First-principles data

r2SCAN+rVV10 gives IrO6Sc3 in R-3 a K0 of 201 GPa.
r2SCAN+U gives Ni5O15Sr6 in R32 a fully quasiharmonic direction-averaged coefficient of linear thermal expansion at room temperature (r²SCAN+U) of 12.5 10⁻⁶/K, a r²SCAN+U fraction of the positive part of CTE(300 K) compensated by modes with γi < 0 of 0.00 %, a lowest principal coefficient of thermal expansion at room temperature from r2SCAN+U of 9.1 10⁻⁶/K and a r2SCAN+U maximum principal thermal expansivity at room temperature of 13.0 10⁻⁶/K.
G₀W₀@r2SCAN predicts that AsGeIn2 in P-4m2 has a G0W0 electron lifetime at 2 eV of 17.3 fs, a mean free path for inelastic scattering of 2 eV electrons at the G0W0 level of 11.0 nm, a mean free path for inelastic scattering of 5 eV electrons at the G0W0 level of 1.8 nm, a hot-hole lifetime at 2 eV (G0W0) of 3.1 fs and a G0W0 hole inelastic mean free path at 2 eV of 1.6 nm.
r2SCAN+U gives Sr2YFeO6 in P21/c a density of 5.33 g/cm^3 and an energy relative to the most stable decomposition products of 51 meV per atom.
G₀W₀@HSE06, with spin-orbit coupling where it matters, averaged at 300 K, over all directions gives PbPoSn2Te2 in I4/mmm (start: HSE06, carriers: electrons) a mean effective mass of conduction electrons from one-shot GW of 0.17 m₀.
r2SCAN+rVV10 predicts that RaS3Zr in Pnma has a formation energy per atom of -2.13 eV atom⁻¹.
DFT-LDA predicts that AsSSc in P3m1 has a repulsive spin-fluctuation interaction strength μs of 0.12.
r2SCAN meta-GGA predicts that CuN2P in I-4m2 has a shear elastic modulus of 69 GPa and an elastic modulus of 186 GPa.